We ran DFT (PBE) on Li$_{2}$BC$_{3}$ in No. 69 and found that its net magnetic moment is 0.00 μB/atom. We ran DFT (PBE) on Li$_{5}$OBr$_{3}$ in No. 123 and found that its net magnetic moment is 0.00 μB/atom. We ran DFT (r2SCAN) on Sn$_{4}$NaKAs$_{4}$ in No. 187 and found that its net magnetic moment is 0.00 μB/atom. When Co$_{2}$AcGe$_{2}$ in No. 139 is calculated with DFT (r2SCAN), the net magnetic moment is 0.00 μB/atom. When TiNbN3 in Cmcm is calculated with DFT (r2SCAN), the net magnetic moment is 0.00 μB/atom. When TaLu$_{2}$NaO$_{6}$ in No. 146 is calculated with r2SCAN+rVV10, the net magnetic moment is 0.00 μB/atom. We ran DFT (PBE) on PbPt$_{2}$La$_{2}$ in No. 127 and found that its net magnetic moment is 0.00 μB/atom. We ran DFT (r2SCAN) on SbSeI in No. 109 and found that its net magnetic moment is 0.00 μB/atom. We ran DFT (r2SCAN) on WTiC$_{2}$ in No. 160 and found that its net magnetic moment is 0.00 μB/atom. We ran DFT (r2SCAN) on GaPt$_{5}$Th in No. 166 and found that its net magnetic moment is 0.00 μB/atom. When perovskite KVF3 in Pm-3m is calculated with r2SCAN+rVV10, the net magnetic moment is 0.00 μB/atom. We ran r2SCAN+rVV10 on TmAgTe2 in No. 10 (remark: 4f moments left out) and found that its net magnetic moment is 0.00 μB/atom. We ran DFT (r2SCAN) on TiCrH4 in P4/mmm and found that its net magnetic moment is 0.44 μB/atom. When Sn$_{6}$Mn$_{6}$Zr in No. 191 is calculated with DFT (r2SCAN), the net magnetic moment is 0.00 μB/atom. When Ag$_{2}$TiLi$_{2}$ in No. 129 is calculated with DFT (r2SCAN), the net magnetic moment is 0.00 μB/atom. When CrFeCu$_{2}$O$_{4}$ in No. 10 is calculated with r2SCAN+U (remark: the magnetic order is undecided), the net magnetic moment is 0.25 μB/atom. We ran r2SCAN+rVV10 on Cs2TaS3 in No. 12 and found that its net magnetic moment is 0.00 μB/atom. We ran DFT (r2SCAN) on SrMn2NiP2 in P-3m1 and found that its net magnetic moment is 0.00 μB/atom. When Co$_{3}$Sb$_{4}$O$_{6}$F$_{6}$ in No. 217 is calculated with DFT (PBE), the net magnetic moment is 0.00 μB/atom. We ran DFT (r2SCAN) on Mn4Cu2CdP4 in Pmm2 and found that its net magnetic moment is 0.00 μB/atom. When Os$_{2}$RaO$_{6}$ in No. 227 is calculated with hybrid DFT (HSE06), the net magnetic moment is 0.00 μB/atom. When Li2CuSn in F-43m is calculated with DFT (PBE), the net magnetic moment is 0.00 μB/atom. We ran r2SCAN+rVV10 on CsAuTe in R-3c and found that its net magnetic moment is 0.00 μB/atom. We ran DFT (r2SCAN) on ZnP$_{4}$ in No. 92 and found that its net magnetic moment is 0.00 μB/atom.